First-principles data

| crystal | system | method | remark | log10[uptake rate on Ru(0001) / uptake rate on SiO2] at 250 °C | log10[uptake rate on Ru(0001) / uptake rate on SiO2] at 350 °C |
|---|---|---|---|---|---|
| bare Ru(0001) vs. a-SiO2 (4.1 OH/nm²) | initial uptake of (2,4-dimethylpentadienyl)(ethylcyclopentadienyl)ruthenium after the inhibitor trimethoxy(propyl)silane (100 Pa; a full layer wherever it stays), precursor at 10 Pa | transition-state theory on rev-vdW-DF2//r²SCAN+rVV10 (no better than guessing on published processes) | this method missed its lab check on sticking probabilities; first steps on ideal surfaces, not a film's selectivity; one patch of a glass that a learned potential made; the slab has a lower form; this approach missed its lab check on selectivity; uptake on Ru(0001) may be too high; uptake on SiO2 is rough | -8.8 | -8.3 |